Simulation summary

Within DFT-r2SCAN, Ti₂NbTe₄ (C2/m) is found to have a mean atomic volume of 25.1 Å^3/atom.